Simulation summary

CH<sub>3</sub>CH<sub>2</sub>OH adsorbed on Ru(0001) with a precoverage of 2.0 CH<sub>2</sub>CHCHCH<sub>2</sub> nm⁻², 1.02 nm² cell
functional: rev-vdW-DF2
remark: this method missed its lab check on clean surfaces; it binds differently on the clean surface
change in adsorption energy relative to the clean surface (positive = weaker binding): 0.20 eV